DFT results

When monoclinic ordered Zr1.5Ti1.5C2 in No. 5 is calculated with hybrid DFT (HSE06), the theoretical energy band gap is 0.00 eV.

When BeHg3S2Se2 in Fmm2 (-2% biaxial strain in the (001) plane) is calculated with hybrid DFT (HSE06), the theoretical energy band gap is 1.01 eV.

We ran optB88-vdW on tetragonal Al2Pd3 in No. 139 and found that its theoretical energy band gap is 0.00 eV.

We ran r2SCAN+D3(BJ) on trigonal Pt2TiS3Se3 in No. 156 and found that its theoretical energy band gap is 0.26 eV.

We ran DD-RSH-CAM on trigonal HgBr2 in No. 156 (cell parameters taken from CdBr2) and found that its theoretical energy band gap is 3.51 eV. In experiments on unstrained HgBr2 (Cmc21), the band gap is 3.5 eV (end member of Hg(Br,I)2 series).

When La2TaVO8 in I-4m2 is calculated with r2SCAN0, the theoretical energy band gap is 6.08 eV.

We ran optB88-vdW on tetragonal MgBaRb2Sb2 in No. 115 and found that its theoretical energy band gap is 0.50 eV.

We ran MS0 on trigonal Zr4Si2CN in No. 164 (under biaxial strain of -1.5% in the (0001) plane) and found that its theoretical energy band gap is 0.00 eV.

When Tl2BaSn2Te4 in C2/m is calculated with r2SCAN+rVV10, the theoretical energy band gap is 0.52 eV.

We ran DFT-PBEsol on orthorhombic Sn2InPd3 in No. 65 and found that its theoretical energy band gap is 0.00 eV.

When PdAuSn4 in P4/mmm is calculated with HISS, the theoretical energy band gap is 0.00 eV.

When rhombohedral CdCN2 in No. 166 is calculated with HSE03, the theoretical energy band gap is 3.40 eV.

When orthorhombic W4TaN5 in No. 38 is calculated with hybrid DFT (HSE06), the theoretical energy band gap is 0.00 eV.

When Ta2Co3Ru3 in Fmmm is calculated with DFT (r2SCAN), the theoretical energy band gap is 0.00 eV.

When Ga5P3AsSb in R3m is calculated with DFT (LDA), the theoretical energy band gap is 0.00 eV.

We ran hybrid DFT (HSE06) on tetragonal MoGe2 ([001] axis strained by +1.6%, remaining dimensions unchanged) and found that its theoretical energy band gap is 0.00 eV. In experiments on unstrained MoGe2 (phase not stated), the band gap is 0 eV (metallic, no gap).

When LiSrP in P-6m2 is calculated with TASK, the theoretical energy band gap is 2.00 eV.

When tetragonal Mg4SSe2Te in No. 115 (-1.6% uniaxial deformation along [110]) is calculated with DFT (r2SCAN), the theoretical energy band gap is 2.53 eV.

When eta-Mn3N2 in No. 139 (-2.4% uniaxial deformation along [001]) is calculated with DFT-PBEsol, the theoretical energy band gap is 0.00 eV.

When hexagonal TlIn2RbSe4 in No. 187 (under biaxial strain of -2% in the (10-10) plane) is calculated with DSH+SOC, the theoretical energy band gap is 1.20 eV.

We ran SCAN on hexagonal CuCsTe in No. 187 and found that its theoretical energy band gap is 0.76 eV.

When CsTlCu2Br3Cl in P1 is calculated with DFT (r2SCAN), the theoretical energy band gap is 2.82 eV.

When full-Heusler BiAuSr2 (cell parameters taken from Sr2AuSb) is calculated with DFT-PBEsol, the theoretical energy band gap is 0.28 eV.

We ran hybrid DFT (HSE06) on YSH in P63/mmc (on the lattice of CeSH) and found that its theoretical energy band gap is 2.73 eV.

We ran sX-LDA on rhombohedral Mg3ZnS3Se in No. 160 (under biaxial strain of +1% in the (11-20) plane) and found that its theoretical energy band gap is 2.72 eV.

When ZrTaRu in I4mm is calculated with SOGGA, the theoretical energy band gap is 0.00 eV.

When NaO in P63/mmc is calculated with DFT (r2SCAN), the theoretical energy band gap is 2.41 eV.

When monoclinic Al5Ir3 in No. 10 is calculated with HSE12s+SOC, the theoretical energy band gap is 0.00 eV.

We ran revPBE0 on Ga3NP2 in I-4m2 and found that its theoretical energy band gap is 1.81 eV.

When orthorhombic AuCuRb2C4 in No. 47 (1.5 GPa) is calculated with Hartree-Fock+SOC (remark: doubtful: the step to a band edge, which was taken from another method's bands, may not hold here), the theoretical energy band gap is 9.18 eV.

When tetragonal AlTl2H5 in No. 123 is calculated with GW (G₀W₀@r2SCAN), the theoretical energy band gap is 2.19 eV.

When rhombohedral Al3PtLu2 in No. 166 (cell parameters taken from La2PtAl3) is calculated with BEEF-vdW, the theoretical energy band gap is 0.00 eV.